Simulation summary

1. the reaction cyclo[C(CHCH)CHCHCHCH]* → cyclo[C(CHCH)CCHCHCH]* + H* on Rh(211): optB88-vdW//rev-vdW-DF2 (remark: the same calculation in rev-vdW-DF2 missed its lab check) intrinsic activation energy of the surface step, from the adsorbed reactant 0.70 eV
2. reaction Al(C2H5)(EtCp)* → Al(C2H5)* + (EtCp)* on Al/Co-terminated CoAl(110): RPBE//rev-vdW-DF2 (remark: the program warned about an electronic state; the saddle has no imaginary mode on a rigid slab) intrinsic activation energy of the surface step, from the adsorbed reactant 0.22 eV
3. dissociation step *CH3N(CH)NH2 → *CH3NCH + *NH2 on the (111) facet of Ni: rev-vdW-DF2 (remark: this method missed its lab check) intrinsic activation energy of the surface step, from the adsorbed reactant 0.33 eV
4. *CHNH → *HCN + *H over Ru(10-15): optB88-vdW//rev-vdW-DF2 (remark: the same calculation in rev-vdW-DF2 missed its lab check) intrinsic activation energy of the surface step, from the adsorbed reactant 1.04 eV
5. *CH4 → *CH3 + *H over Ir(111): rev-vdW-DF2 (remark: this method missed its lab check) intrinsic activation energy of the surface step, from the adsorbed reactant 0.58 eV, energy of the activated complex relative to the reactant in the gas phase 0.45 eV
6. *CH2CHCC → *CHCHCC + *H over Mo(110): rev-vdW-DF2 (remark: this method missed its lab check) intrinsic activation energy of the surface step, from the adsorbed reactant 0.53 eV
7. the reaction SiCl2* → SiCl* + Cl* on Si-terminated C54-TiSi2(111): RPBE//rev-vdW-DF2 (remark: the saddle has no imaginary mode on a rigid slab; the surface itself rearranges) intrinsic activation energy of the surface step, from the adsorbed reactant 0.75 eV, energy of the activated complex relative to the reactant in the gas phase -0.51 eV
8. Ti(NH)F2*-to-Ti(HF)NF* step over the N/Ti-terminated TiN(100) facet: rev-vdW-DF2 (remark: this method missed its lab check) intrinsic activation energy of the surface step, from the adsorbed reactant 2.85 eV
9. Ir(CO)3* → Ir(CO)2* + CO* on Al/Ir-terminated IrAl(110): optB88-vdW//rev-vdW-DF2 (remark: the same calculation in rev-vdW-DF2 missed its lab check) intrinsic activation energy of the surface step, from the adsorbed reactant 0.11 eV
10. the reaction CH2C* → CH2* + C* on Si-terminated tetragonal WSi2(112): optB88-vdW//rev-vdW-DF2 (remark: the same calculation in rev-vdW-DF2 missed its lab check; the surface itself rearranges; the saddle has no imaginary mode on a rigid slab; the saddle is mainly another motion than the bond's breaking) intrinsic activation energy of the surface step, from the adsorbed reactant 1.16 eV
11. reaction Ni(cyclo[CCHCHCHCH])(Cp)* → Ni(Cp)* + cyclo[CCHCHCHCH]* on Ni/Si-terminated NiSi(111): r2SCAN+rVV10//rev-vdW-DF2 (remark: the same calculation in rev-vdW-DF2 missed its lab check; the saddle has no imaginary mode on a rigid slab) intrinsic activation energy of the surface step, from the adsorbed reactant 0.07 eV
12. dissociation of SiBr2N(CH3)2* into SiBrN(CH3)2* and Br* on the Si-terminated TiSi(210) surface (lattice parameters b < c < a): r2SCAN+rVV10//rev-vdW-DF2 (remark: the same calculation in rev-vdW-DF2 missed its lab check) intrinsic activation energy of the surface step, from the adsorbed reactant 0.01 eV
13. the reaction BF2* → BF* + F* on W(110): r2SCAN+rVV10//rev-vdW-DF2 (remark: the same calculation in rev-vdW-DF2 missed its lab check) intrinsic activation energy of the surface step, from the adsorbed reactant 0.28 eV
14. the reaction SiF3I* → SiF2I* + F* on Si-terminated TaSi2(10-12): optB88-vdW//rev-vdW-DF2 (remark: the same calculation in rev-vdW-DF2 missed its lab check; a lower path, on which other bonds change too, may exist) intrinsic activation energy of the surface step, from the adsorbed reactant 0.78 eV, energy of the activated complex relative to the reactant in the gas phase 0.34 eV
15. the reaction MoNF2* → MoNF* + F* on Mo/N-terminated β-Mo2N(001): r2SCAN+rVV10//rev-vdW-DF2 (remark: the same calculation in rev-vdW-DF2 missed its lab check) intrinsic activation energy of the surface step, from the adsorbed reactant 0.63 eV
16. reaction C6H6* → cyclo[CCHCHCHCHCH]* + H* on Al-terminated Al3Ti(110): RPBE//rev-vdW-DF2 (remark: the reactant is unbound in this method, so this means little) intrinsic activation energy of the surface step, from the adsorbed reactant 1.78 eV
17. SiHCl3* → SiHCl2* + Cl* on the Si-terminated tetragonal MoSi2(112) surface: optB88-vdW//rev-vdW-DF2 (remark: the same calculation in rev-vdW-DF2 missed its lab check) intrinsic activation energy of the surface step, from the adsorbed reactant 0.65 eV, energy of the activated complex relative to the reactant in the gas phase 0.15 eV
18. the reaction TiH(N(CH3)2)2Cl* → Ti(N(CH3)2)2Cl* + H* on Al-terminated γ-TiAl(110): r2SCAN+rVV10//rev-vdW-DF2 (remark: the same calculation in rev-vdW-DF2 missed its lab check; the slab's lower magnetic state isn't used) intrinsic activation energy of the surface step, from the adsorbed reactant 0.28 eV
19. the reaction TaCp(CO)3* → Ta(CO)3* + (Cp)* on Al-terminated Al3Ta(110): rev-vdW-DF2 (remark: this method missed its lab check; the path may rise further; only an estimate, as no saddle converged) intrinsic activation energy of the surface step, from the adsorbed reactant 1.54 eV
20. HCO* → CH* + O* step on the Ni-terminated δ-Ni2Si(100) slab (axes b < a < c): RPBE//rev-vdW-DF2 intrinsic activation energy of the surface step, from the adsorbed reactant 1.20 eV
21. scission of surface-bound CNH into surface-bound NH and a carbon adatom on the Al/Ni termination of NiAl(110): r2SCAN+rVV10//rev-vdW-DF2 (remark: the same calculation in rev-vdW-DF2 missed its lab check) intrinsic activation energy of the surface step, from the adsorbed reactant 1.03 eV
22. scission of SiF2I* into SiFI* and F* on the (011) face of IrSi terminated by Si (axes b < a < c): r2SCAN+rVV10//rev-vdW-DF2 (remark: the same calculation in rev-vdW-DF2 missed its lab check) intrinsic activation energy of the surface step, from the adsorbed reactant 0.44 eV
23. *CCHCHCHCC → *CHCHCHC + *C2 on the Al-terminated (100) facet of RuAl: optB88-vdW//rev-vdW-DF2 (remark: the same calculation in rev-vdW-DF2 missed its lab check) intrinsic activation energy of the surface step, from the adsorbed reactant 0.76 eV
24. *CF3C(O)2CHC(CF3)O → *CF2C(O)CHC(CF3)(O)O + *F over Cu(111): optB88-vdW//rev-vdW-DF2 (remark: the same calculation in rev-vdW-DF2 missed its lab check) intrinsic activation energy of the surface step, from the adsorbed reactant 0.99 eV
25. fragmentation of a C6 chain adsorbed on Al/Sc-terminated Al3Sc(111) into surface-bound CCCC and C2, chain-C6: a chain of bare carbon atoms: RPBE//rev-vdW-DF2 intrinsic activation energy of the surface step, from the adsorbed reactant 1.54 eV
26. the reaction Co(CH2CHCH2)* → Co* + CH2CHCH2* on Si-terminated CoSi2(111): r2SCAN+rVV10//rev-vdW-DF2 (remark: the same calculation in rev-vdW-DF2 missed its lab check) intrinsic activation energy of the surface step, from the adsorbed reactant 0.77 eV
27. dissociation of adsorbed AlI2 into AlI* and I* on Al-terminated θ-CuAl2(001): RPBE//rev-vdW-DF2 intrinsic activation energy of the surface step, from the adsorbed reactant 0.30 eV
28. SiO* → O* + Si* on the Si-terminated (111) surface of NiSi2: rev-vdW-DF2 (remark: this method missed its lab check) intrinsic activation energy of the surface step, from the adsorbed reactant 1.61 eV, energy of the activated complex relative to the reactant in the gas phase -0.96 eV
29. dissociation of adsorbed AlH(CH3)F into adsorbed Al(CH3)F and H on the Al/Rh-terminated RhAl(110) surface: RPBE//rev-vdW-DF2 intrinsic activation energy of the surface step, from the adsorbed reactant 0.05 eV, energy of the activated complex relative to the reactant in the gas phase -2.00 eV